First-principles data

r2SCAN meta-GGA run on rock-salt CdTe (Fm-3m), biaxially strained by +1.5% in the (111) plane finished: density of states within about 0.2 eV of the Fermi level = 0.407 states/eV per atom, mean Fermi velocity = 4.963 10⁵ m/s, energy relative to the unstrained cell = 2.553 meV/atom, mean in-plane stress, positive in tension = 1.153 GPa